Crystal & Symmetry & System & Theory & Remark & Result & measured \\
\hline
Hf$_4$N$_3$(10$\bar{1}$4) & R3m & - & r2SCAN+rVV10 & - & γ$_{surf}$ 2.35 J m⁻² & - \\
SnTi$_2$CaO$_6$ & Amm2 & - & DFT-r2SCAN & - & particle flatness (Wulff model) 1.02; weighted surface energy γ̄ (Wulff shape) 1.04 J m⁻² & - \\
MoAs$_2$O$_7$ & P2$_1$/c & - & r2SCAN+U+rVV10 & - & formation energy from the elements -1.54 eV per atom & - \\
Au$_7$Pt$_3$ & C2/m & - & DFT-r2SCAN & - & volume per atom 16.8 Å³ per atom & - \\
PbZr$_2$C MAX phase(0001) & - & - & DFT-PBEsol & - & γ$_{surf}$ 1.62 J m⁻² & - \\
Cd$_4$CaS$_5$ & P3m1 & - & DFT-r2SCAN & - & magnetization M 0.00 Bohr magnetons per atom & - \\
CdSiP2 & P-4m2 & - & r2SCAN+rVV10 & - & magnetization M 0.00 Bohr magnetons per atom & - \\
CaPd3O4 & Pm-3n & neutral O vacancy, O-rich & DFT-r2SCAN & - & defect formation enthalpy ΔH$_f$ 3.36 eV & - \\
ordered Hg$_{0.5}$Cd$_{0.5}$S(11$\bar{2}$0) & P3m1 & - & RPBE & relaxed again to a volume 9% larger than its try's & H adsorption energy (RPBE) 0.79 eV & - \\
MnGdO$_4$ & I4$_1$/amd & - & DFT-r2SCAN & - & O vacancy formation energy E$_{vac}$ at the surface 2.46 eV & - \\
La$_2$NaSe$_3$ & P$\bar{3}$m1 & - & r2SCAN+rVV10 & - & theoretical density 5.32 g/cm³; energy above the lowest-energy combination of other phases 22 meV per atom; cohesive energy of the solid 5.04 eV per atom; N(E$_F$) 0.30 per eV per atom & - \\
Al$_5$RhSc & P4/mmm & sulfur interstitial & DFT-r2SCAN & - & binding energy of a single interstitial S atom -1.01 eV; change in cell volume induced by one extra sulfur atom 16.6 Å3; change in total cell magnetisation on addition of one sulfur atom 0.00 Bohr magnetons & - \\
Rh2O3(II)-type In$_2$O$_3$ & - & - & evGW0 & - & theoretical band gap 2.81 eV & In2O3 (bixbyite, Ia-3): optical gap = 3.71 eV \\
Zn$_2$AgF$_5$ & Cmcm & - & r2SCAN+rVV10 & - & theoretical density 5.50 g/cm³; energy above the lowest-energy combination of other phases 42 meV per atom; cohesive energy of the solid 3.59 eV per atom & - \\
SiTe$_3$ & Pnma & - & DFT-r2SCAN & - & formation energy from the elements -0.01 eV per atom & - \\
Pb$_3$B$_2$O$_6$ & C2/m & - & r2SCAN+rVV10 & - & formation energy from the elements -1.92 eV per atom & - \\
SrPd3Bi2 & C2/m & (100) surface, slab: large & DFT-r2SCAN & - & meta-GGA (r2SCAN) adsorption energy for *O -0.412 eV; ΔE$_{ads}$(OOH) at the r²SCAN level 2.04 eV; E$_{ads}$(O) − E$_{ads}$(OOH) (r²SCAN) -2.45 eV & - \\
Cd24Be7CrSe32 & P-43m & - & DFT-HSE06 & - & theoretical band gap 1.67 eV & - \\
CaCN$_2$ & R$\bar{3}$m & - & r2SCAN+rVV10 & - & theoretical density 2.33 g/cm³; energy above the lowest-energy combination of other phases -451 meV per atom; cohesive energy of the solid 5.94 eV per atom & density = 2.29 g/cm³ (hexagonal, 298 K) \\
SrIn2As2 & P63/mmc & (10-10) surface & r2SCAN+rVV10 & - & electron work function 3.40 eV & - \\
Ga$_4$CaSrO$_8$ & P2$_1$/c & - & DFT-HSE06 & - & theoretical minimum direct band gap 4.88 eV; theoretical electronic band gap E$_g$ with SOC included 4.88 eV; theoretical density 4.56 g/cm³; energy above the lowest-energy combination of other phases 7 meV per atom & - \\
Sc4CuAg2 & I4/mmm & - & DFT-r2SCAN & - & incompressibility 82 GPa & - \\
GaPtNi$_2$(111) & P4/mmm & - & DFT-r2SCAN & on (111), O next to Ga and Ni, H to Ni and Pt & H$_2$O dissociated-state energy with the fragments next to each other (r2SCAN meta-GGA) -0.21 eV & - \\
Mn$_8$CoCa$_8$Si$_7$O$_{32}$ & Cm & - & r2SCAN+U & - & volume per atom 12.8 Å³ per atom & - \\
Mo$_3$Gd$_2$O$_{12}$(001) & Pba2 & - & DFT-r2SCAN & - & γ$_{surf}$ 0.57 J m⁻² & - \\
rock-salt TaC & - & N at infinite dilution & DFT-r2SCAN & - & E$_{sol}$(N_C) -1.34 eV; heat of solution of nitrogen on the carbon sublattice at the solubility limit 0.36 eV; relaxation volume of N on the C site -0.6 Å3 & - \\
GaCdSbTe & R3m & start: r²SCAN & GW (G₀W₀@r2SCAN) & - & theoretical band gap 0.61 eV & - \\
gamma-PbGe$_4$O$_9$ & - & - & DFT-r2SCAN & - & formation energy from the elements -1.72 eV per atom & - \\
Y$_5$Gd$_3$O$_{12}$ & P1 & - & DFT-HSE06 & - & theoretical minimum direct band gap 5.44 eV; theoretical electronic band gap E$_g$ with SOC included 5.38 eV & - \\
ZrLiGe & P4/nmm & - & DFT-r2SCAN & - & formation energy from the elements -0.67 eV per atom & - \\
Sr$_2$Na$_3$SbO$_6$ & C2/m & - & DFT-r2SCAN & - & incompressibility 67 GPa & - \\
ordered Ta$_{0.2}$Nb$_{0.8}$C & R$\bar{3}$m & - & DFT-r2SCAN & - & incompressibility 315 GPa & - \\